Simulation summary

Formula  System  Functional  Remark  Transition level above valence band of Si0.25Ge0.75 (+1/0) [eV]
Ge_2Si≡Ge• centre near the interface of SiO<sub>2</sub> on relaxed Si<sub>0.25</sub>Ge<sub>0.75</sub>(001)  0.5 Å into the Si0.25Ge0.75 from interface 2  HISS  one site in one model; one charge is only metastable; the same calculation in HSE06 failed its lab check on Si and SiC  -0.44